When B on Be's site in wurtzite BeO in P63mc is calculated with DD-RSH-CAM, the r_min(B–O), charge state q = +1 is 1.50 angstrom, the off-centre displacement of the B atom at charge +1 is 0.01 angstrom, the r_min(B–O), charge state q = -1 is 1.52 angstrom and the off-centre displacement of the B atom at charge -1 is 0.78 angstrom.